Simulation summary

crystal, system, method, remark, q_Bader of the reacting Ru atom at the transition state [e], q_Bader of the reacting S atom at the transition state [e], q_Bader of the reacting Hf atom at the transition state [e], q_Bader of the reacting N atom at the transition state [e]
clean Ru(0001) surface, "reaction [CH3S]* + HfCp(NMe2)3 → NMe2* + [CH3S]Hf(C5H5)(NMe2)2 (HfCp(NMe2)3 = (cyclopentadienyl)tris(dimethylamido)hafnium) at a full inhibitor layer of methanethiol (bound by MeSH → CH3S* + ½ H2; 6.3 per nm²), less one molecule per cell,, cell footprint 1.57 nm²", r2SCAN+rVV10, an unconfirmed saddle, 0.24, -0.43, 2.32, -1.10